Computed values

Task: estimate the MACE-MPA-0 (machine-learned potential) result for Cu3HgC (Pm-3m) (-1.2% biaxial strain in the (001) plane).
Answer: energy relative to the unstrained cell 2.464 meV/atom and mean in-plane stress, positive in tension -2.658 GPa

Q: What does PBEsol give for chalcopyrite MgSnAs2 (I-42d)?
A: The energy of formation is -0.27 eV/atom.

Task: estimate the vdW-DF-cx result for Cs2PbSnCl6 (No. 123) ([110]–[001] shear strain: +0.75%).
Answer: mean electron mass 0.24 m_e

Q: What does PBEsol give for Na2CoAlO4 (No. 12)?
A: The bulk modulus is 146 GPa.